Formula & Space group & System & Functional & Volume [Å³/atom] \\
\hline
Si3C & No. 31 & - & DFT (PBEsol) & 15 \\
In2Cd2Zn3S8 & No. 22 & -1.2% biaxial strain parallel to (001) & r2SCAN+SOC & 23 \\
Pb2Sn3S2Se3 & No. 44 & - & DFT (r2SCAN) & 27 \\
GaAl3SiO8 & No. 8 & - & DFT (PBEsol) & 10 \\
ZnBa2F6 & No. 164 & - & DFT (PBEsol) & 14 \\
ordered Mg0.5Cd0.5SiAs2 & No. 82 & uniaxial strain ε = +1.2% along [110] & DFT (PBEsol) & 24 \\
SnHf2STe5 & No. 8 & - & rVV10 & 31 \\
ZnPb3SeTe3 & No. 6 & - & r2SCAN+SOC & 35 \\